Simulation summary

formula	space group	case	method	remark	result
WH	P-3m1	Mo_W defect, 1-in-18 replacement	MS0	-	mean density of states in a window of roughly ±0.4 eV centred on EF 0.363 states/eV per atom
MgAu7Al2	Fmmm	Li_Au defect (11-fold site), 1-in-21 replacement	r²SCAN	-	ΔE_sub -0.2 eV
Y3LuW4N12	C2	-	SevenNet-l3i5 (machine-learned potential)	-	K0 90 GPa
hexagonal TiB2	-	Cl_B defect, 1-in-16 replacement	MACE-MPA-0 (machine-learned potential)	-	ΔE_sub 6.6 eV
Hf2Ge	I4/mcm	Ir substituting for Hf, 1 in 16	PBEsol	-	mean density of states in a window of roughly ±0.4 eV centred on EF 0.508 states/eV per atom
Ga3Al3P4Sb2	Cm	Sb_P⁰ defect (site 3 of 4), 36-atom supercell, elemental reference states	PET-OMat-S (machine-learned potential)	-	formation energy E_f 0.9 eV
Ca2ZrO4	Pbam	(010) surface, 14.7 Å film	SCAN+rVV10	doubtful: it includes the strain energy of another functional's geometry	surface energy per unit area 1.5 J m-2
CsHIF7(100) slab	P-1	10.2 Å thick	GAM	-	valence band maximum below the vacuum level 7.6 eV